Simulation summary

Compound & Symmetry & Theory & Result \\
\hline
PtLaBN & P4/nmm, no. 129 & r²SCAN & Bader volume averaged over La sites 19.3 Å³; Bader volume averaged over Pt sites 18.2 Å³; Bader volume averaged over B sites 5.3 Å³; Bader volume averaged over N sites 15.2 Å³ \\
TiHf$_2$As$_3$ & P$\bar{3}$m1, no. 164 & r²SCAN & Bader volume averaged over Hf sites 14.0 Å³; Bader volume averaged over Ti sites 10.9 Å³; Bader volume averaged over As sites 25.1 Å³ \\